DFT results

crystal & space group & system & functional & remark & result \\
\hline
Ga$_6$Te$_4$SeS & - & neutral antisite S on the Te sublattice (site 4 of 4) in a sheet, 60-atom supercell & DFT-HSE06 & doubtful & ionization potential 5.82 eV \\
RuAlO$_4$ & P2$_1$/c & N-for-O substitution (next to 2 Al and 1 Ru), site fraction 1/24 & r2SCAN+D3(BJ)-ATM & doubtful: it includes the strain energy of another functional's geometry & substitution energy 3.76 eV \\
Cd4MgZn3S2Te6 & Cm & - & DFT-r2SCAN & - & energy of formation -0.65 eV per atom \\
CaF2 & Fm-3m & Mn substituting for Ca, 1 in 8 & GAM & - & substitution energy 3.57 eV \\
Rb$_2$PdBr$_4$Cl$_2$ & I4/mmm & (101) facet, 17.6 Å slab & rev-vdW-DF2 & - & electron affinity 5.46 eV \\
SrPb$_2$Ti$_3$O$_9$ & Pm & Nb-for-Ti substitution (site 2 of 3), site fraction 1/6 & DFT-HSE06 & doubtful: it includes the strain energy of another functional's geometry & substitution energy 1.89 eV \\
MgPb$_2$Sn$_2$S$_5$ & R3m & - & DFT (LDA) & doubtful: it includes the strain energy of another functional's geometry & energy of formation -0.80 eV per atom \\
InGa2Al2P5 & I-4m2 & neutral Cu interstitial, 30-atom cell, from the pure elements & DFT-r2SCAN & - & defect formation energy 2.17 eV \\
TiAu2 & I4/mmm & (101) surface, 6.3 Å film & vdW-DF2 & - & density of states within about 0.2 eV of the Fermi level 0.905 states/eV per atom; spin polarisation near the Fermi level 24.05 %; largest spin moment on one atom 0.814 μB \\
Hf$_2$FePdSb$_2$ & I$\bar{4}$2d & - & DFT-PBEsol & - & volume 19.4 Å³ per atom \\
LiCaAlN2 & P21/c & In substituting for Ca, 1 in 8 & DFT-HSE06 & - & lattice constant a 5.776 Å; lattice constant b 6.832 Å; lattice constant c 5.792 Å; mean distance from the doped site to its 12 nearest neighbours 2.773 Å; change in volume per atom 0.781 % \\
Fe$_2$CoPt$_3$Ni$_2$ & Pmmm & neutral vacant Pt site (next to 4 Fe, 4 Ni and 4 Pt), 32-atom simulation cell, with respect to the elemental phases & DFT-PBEsol & - & defect formation energy 2.10 eV \\
ScGaN$_2$ & R$\bar{3}$m & neutral vacant Ga site, 28-atom supercell & DFT-r2SCAN & - & mean outward shift of the defect site's first shell of neighbours 0.142 Å; largest shift of a host atom 0.148 Å \\
BaCuBSe$_3$ & C2/m & (001) facet, 14.1 Å slab & vdW-DF & - & ionization potential 4.29 eV \\
Mg$_4$ZnSe$_5$ & R3m & - & DFT-PBEsol & - & lowest optical phonon at the zone centre (negative if imaginary) 32.69 cm⁻¹ \\
Li$_2$AgBiCl$_6$ & R3 & Pb-for-Bi substitution, site fraction 1/4 & DFT-PBEsol & - & computed widest gap near the Fermi level 2.688 eV; computed gap between filled and empty levels 0.000 eV \\